Calculated properties

Calculations on Al2In2NP3 in Cm with r2SCAN+SOC yield an energy of mixing ΔE$_{mix}$ (reference states: In$_4$NP$_3$ and Al$_4$NP$_3$, both in space group Cm) of 51.86 meV atom⁻¹.